First-principles data

| compound | space group | method | theoretical density [g/cm^3] | formation energy ΔEcp relative to the most competing phases [meV/atom] | cohesive energy [eV/atom] | N(EF) [per eV per atom] |
|---|---|---|---|---|---|---|
| YHfSi | P4/nmm, #129 | DFT-r2SCAN | 7.29 | 67 | 5.73 | 0.69 |